{"formula": "a-InGaZnO₄ model prepared by cooling at 270 K/ps", "case": "O atom (bonded to 1 In and 3 Ga; 2.93 Å from the defect) at interstitial H (charge -1; as H on metal; nearest metals Ga at 1.5 Å, Zn at 2.5 Å, In at 2.6 Å, Zn at 2.9 Å and In at 3.3 Å)", "xc": "r²SCAN", "remark": "not checked against measurements; a learned potential made the glass; usually not the lowest form at this charge; without the cell's charged background, about 0.2 eV higher per unit of positive charge; with the core hole its sign may differ", "initial-state chemical shift of the O 1s binding energy from its mean in the defect-free film [eV]": 0.00, "defect-induced initial-state shift in the O 1s binding energy of the same atom [eV]": 0.01}